DFT results

crystal & system & theory & remark & result \\
\hline
gaseous trihydrido(trimethylamine)aluminium (AlH3(NMe3)) & C atom (bonded to 3 H and N; one of 3 alike), isolated gas-phase molecule & PBEsol ΔSCF on r2SCAN+rVV10 geometries & its lab check passed, but lacked some of these elements & E$_B$(C 1s) (E$_{vac}$ = 0, calibrated to one experimental line) 292.10 eV; shift in C 1s core ionisation energy relative to carbon attached to 4 H in CH$_4$ gas 1.26 eV \\
bare (111)-oriented iridium surface & C atom (in C2H6N; bonded to 3 H and N; one of 2 alike) of the adsorbed product of the step Hf(NMe2)4 → Hf(NMe2)3* + NMe2*, surface coverage 0.98 nm⁻² & PBEsol ΔSCF on r2SCAN+rVV10 geometries & its lab check passed, but had no case like this; the product may have lower forms & E$_B$(C 1s) (E$_F$ = 0, calibrated to one experimental line) 285.06 eV \\
bare monoclinic ZrO2(-111) & C atom (in C5HF6O2; bonded to 3 F and C; one of 2 alike) of reacted hexafluoroacetylacetone (enol) (split into C5HF6O2 (on Zr) and H (on O)), coverage 0.75 per nm² & HSE06 ΔSCF on r2SCAN+rVV10 geometries & its lab check passed, but had no case like this; other products may be lower & binding energy E$_b$ of the carbon 1s level with respect to the vacuum level of the surface without adsorbates (calibrated to one measured line) 298.04 eV \\
Ru(0001) fully covered with fcc-site H & C atom (in C2H2F3O2; bonded to 3 F and C) of reacted CF3COOH (turned into C2H2F3O2 (with H from the slab, on Ru)), surface coverage 0.99 nm⁻² & PBEsol ΔSCF on r2SCAN+rVV10 geometries & its lab check passed, but had no case like this; other products may be lower & E$_B$(C 1s) (E$_F$ = 0, calibrated to one experimental line) 291.77 eV \\
α-cristobalite SiO$_2$(101) surface with 2.4 OSi(CH3)3 and 2.4 OH groups per nm² & C atom (in a molecule with no bond to the surface; bonded to O and 2 C; one of 2 alike) of intact adsorbed acetylacetone (enol), surface coverage 0.61 nm⁻² & PBEsol ΔSCF on r2SCAN+rVV10 geometries & its lab check passed, but had no case like this; one of several forms of this termination; at best metastable, as a reacted form is lower & binding energy E$_b$ of the carbon 1s level with respect to the vacuum level of the surface without adsorbates (calibrated to one measured line) 292.33 eV \\
bare amorphous InGaZnO4 & C atom (in C5H5; bonded to H and 2 C, and to In of the surface) of reacted MgCp2 (split into C5H5Mg (on O and Zn) and C5H5 (on In)), coverage 0.86 per nm² & HSE06 ΔSCF on r2SCAN+rVV10 geometries & its lab check passed, but had no case like this; one small patch, and a learned potential made the glass; other products may be lower & binding energy E$_b$ of the carbon 1s level with respect to the vacuum level of the surface without adsorbates (calibrated to one measured line) 289.87 eV \\
hydroxyl-covered monoclinic HfO$_2$(-111) with OH densities of 2.3 nm⁻² (terminal) and 2.3 nm⁻² (bridging) & C atom (in C4H11HfN2; bonded to 3 H and N; one of 3 alike) of the adsorbed product of the step O-Hf(NMe2)3* → O-Hf(NMe2)(NMeCH2)* + HNMe2 (earlier: Hf(NMe2)4 binds at O-H and loses NMe2 as HNMe2), surface coverage 0.76 nm⁻² & HSE06 ΔSCF on r2SCAN+rVV10 geometries & its lab check passed, but had no case like this; the product may have lower forms & binding energy E$_b$ of the carbon 1s level with respect to the vacuum level of the surface without adsorbates (calibrated to one measured line) 290.61 eV \\
bare RuAl(110) & C atom (bonded to N and 3 C) of intact adsorbed tBuNH2, coverage 1.00 per nm² & RPBE ΔSCF on r2SCAN+rVV10 geometries & its lab check passed, but had no case like this; the hole is probably overscreened in this small cell & E$_B$(C 1s) (E$_F$ = 0, calibrated to one experimental line) 286.55 eV \\
clean (100) surface of TiN & C atom (bonded to 2 H, C and I) of intact adsorbed EtI, surface coverage 0.86 nm⁻² & r2SCAN ΔSCF on r2SCAN+rVV10 geometries & its lab check passed, but had no case like this & E$_B$(C 1s) (E$_F$ = 0, calibrated to one experimental line) 285.13 eV \\
OH/H-terminated Si$_{0.5}$Ge$_{0.5}$(100) (OH on Si and H on Ge of each dimer, alternating sides along the row) & C atom (in C2H6In; bonded to 3 H and In; one of 2 alike) of reacted InMe3 (split into C2H6In (on Ge and O) and CH3 (on Si)), surface coverage 0.82 nm⁻² & r2SCAN ΔSCF on r2SCAN+rVV10 geometries & its lab check passed, but had no case like this; one random arrangement of the alloy; other products may be lower & binding energy E$_b$ of the carbon 1s level with respect to the vacuum level of the surface without adsorbates (calibrated to one measured line) 287.93 eV \\
bare (110)-oriented tungsten surface & C atom (in CO; bonded to O, and to 3 W of the surface) of the adsorbed product of the step W(CO)6 → W(CO)5* + CO*, surface coverage 0.88 nm⁻² & r2SCAN ΔSCF on r2SCAN+rVV10 geometries & its lab check passed, but had no case like this; the product may have lower forms & E$_B$(C 1s) (E$_F$ = 0, calibrated to one experimental line) 284.62 eV \\
hydroxylated α-Al$_2$O$_3$(0001) (15.3 bridging OH/nm²) & C atom (in C6H15O3Si; bonded to 3 H and C; one of 3 alike) of the adsorbed product of the step O-H* + Si(OEt)4 → O-Si(OEt)3* + EtOH, surface coverage 0.73 nm⁻² & HSE06 ΔSCF on r2SCAN+rVV10 geometries & its lab check passed, but had no case like this; the product may have lower forms & binding energy E$_b$ of the carbon 1s level with respect to the vacuum level of the surface without adsorbates (calibrated to one measured line) 289.90 eV \\
bare (111)-oriented aluminum surface & C atom (in CH3; bonded to 3 H, and to Al of the surface) of reacted GaMe3 (split into C2H6Ga (on Al) and CH3 (on Al)), surface coverage 0.91 nm⁻² & r2SCAN ΔSCF on r2SCAN+rVV10 geometries & its lab check passed, but had no case like this; other products may be lower & E$_B$(C 1s) (E$_F$ = 0, calibrated to one experimental line) 283.05 eV \\
bare (110)-oriented molybdenum surface & C atom (bonded to 2 H, C and I) of intact adsorbed EtI, surface coverage 0.89 nm⁻² & r2SCAN ΔSCF on r2SCAN+rVV10 geometries & its lab check passed, but had no case like this; at best metastable, as a reacted form is lower & E$_B$(C 1s) (E$_F$ = 0, calibrated to one experimental line) 283.75 eV \\
amorphous Si$_3$N$_4$ with NH$_2$ and NH surface densities of 4.3 and 4.3 nm⁻², respectively & C atom (bonded to 2 H, N and C) of intact adsorbed BuNH2, surface coverage 0.86 nm⁻² & r2SCAN ΔSCF on r2SCAN+rVV10 geometries & its lab check passed, but had no case like this; one small patch, and a learned potential made the glass; the surface is metastable, as it has a lower form; a bond of the surface opens & binding energy E$_b$ of the carbon 1s level with respect to the vacuum level of the surface without adsorbates (calibrated to one measured line) 291.03 eV \\
H/Si(100)-(2×1) (1 ML, one H per dimer atom) & C atom (in C8H11O2Si; bonded to 2 C and Si) of the adsorbed product of the step Si-H* + SiPh(OMe)3 → Si-SiPh(OMe)2* + MeOH, surface coverage 0.85 nm⁻² & PBEsol ΔSCF on r2SCAN+rVV10 geometries & its lab check passed, but had no case like this; the product may have lower forms & binding energy E$_b$ of the carbon 1s level with respect to the vacuum level of the surface without adsorbates (calibrated to one measured line) 288.90 eV \\
bare GaAs(110) & C atom (in CH3; bonded to 3 H, and to Ga of the surface) of reacted InMe3 (split into C2H6In (on As) and CH3 (on Ga)), coverage 0.74 per nm² & HSE06 ΔSCF on r2SCAN+rVV10 geometries & its lab check passed, but had no case like this; other products may be lower & binding energy E$_b$ of the carbon 1s level with respect to the vacuum level of the surface without adsorbates (calibrated to one measured line) 288.00 eV \\
bare, unpassivated NiSi(010) (space group No. 62, Pnma setting, b shortest) & C atom (in C3NiO3; bonded to O and Ni; one of 2 alike) of reacted Ni(CO)4 (split into C3NiO3 (on Ni and Si) and CO (on Ni)), surface coverage 0.89 nm⁻² & r2SCAN ΔSCF on r2SCAN+rVV10 geometries & its lab check passed, but had no case like this; the thin slab distorts; the surface is metastable, as it has a lower form; other products may be lower & E$_B$(C 1s) (E$_F$ = 0, calibrated to one experimental line) 286.24 eV \\
gaseous tetrakis(tert-butoxo)titanium (Ti(OtBu)4) & C atom (bonded to 3 H and C; one of 12 alike), isolated gas-phase molecule & PBEsol ΔSCF on r2SCAN+rVV10 geometries & - & E$_B$(C 1s) (E$_{vac}$ = 0, calibrated to one experimental line) 290.07 eV; shift in C 1s core ionisation energy relative to carbon attached to 4 H in CH$_4$ gas -0.77 eV \\
gaseous (cyclopentadienyl)tris(dimethylamido)zirconium (ZrCp(NMe2)3) & C atom (bonded to 3 H and N; one of 6 alike), isolated gas-phase molecule & PBEsol ΔSCF on r2SCAN+rVV10 geometries & its lab check passed, but lacked some of these elements & E$_B$(C 1s) (E$_{vac}$ = 0, calibrated to one experimental line) 290.78 eV; shift in C 1s core ionisation energy relative to carbon attached to 4 H in CH$_4$ gas -0.06 eV \\
bare C54-TiSi2(001) & C atom (bonded to 2 H, C and S) of intact adsorbed EtSH, coverage 0.64 per nm² & r2SCAN ΔSCF on r2SCAN+rVV10 geometries & its lab check passed, but had no case like this; the thin slab distorts; the surface is metastable, as it has a lower form & E$_B$(C 1s) (E$_F$ = 0, calibrated to one experimental line) 285.77 eV \\
gaseous tetrakis(diethylamido)hafnium (Hf(NEt2)4) & C atom (bonded to 3 H and C; one of 8 alike), isolated gas-phase molecule & PBEsol ΔSCF on r2SCAN+rVV10 geometries & its lab check passed, but lacked some of these elements & E$_B$(C 1s) (E$_{vac}$ = 0, calibrated to one experimental line) 289.96 eV; shift in C 1s core ionisation energy relative to carbon attached to 4 H in CH$_4$ gas -0.88 eV \\
bare (111)-oriented rhodium surface & C atom (in CHO2; bonded to 2 O, and to Rh of the surface) of reacted HCOOH (split into CHO2 (on Rh) and H (on Rh)), surface coverage 1.01 nm⁻² & RPBE ΔSCF on r2SCAN+rVV10 geometries & other products may be lower & E$_B$(C 1s) (E$_F$ = 0, calibrated to one experimental line) 286.72 eV \\
Si-terminated bare CoSi$_2$(111) surface (outermost trilayer Si-Co-Si) & C atom (in C2H5; bonded to 2 H and C, and to Si of the surface) of reacted ZnEt2 (split into C2H5Zn (on Co and Si) and C2H5 (on Si)), surface coverage 0.91 nm⁻² & r2SCAN ΔSCF on r2SCAN+rVV10 geometries & its lab check passed, but had no case like this; other products may be lower & E$_B$(C 1s) (E$_F$ = 0, calibrated to one experimental line) 283.25 eV \\